At the LAK on r²SCAN geometries level, an O atom (bonded to 1 In, 1 Ga and 1 Zn; 3.24 Å from the defect) at an O vacancy (charge +2; the missing O was bonded to 2 In and 1 Ga; nearest metals In at 2.4 Å, In at 2.5 Å, Ga at 2.9 Å, Ga at 3.0 Å and Zn at 3.1 Å) in low-density a-InGaZnO₄ model with ρ = 5.53 g·cm⁻³ (remark: such values missed their lab check; a learned potential made the glass) shows a ¹⁷O quadrupolar coupling constant C_Q of 4.40 MHz.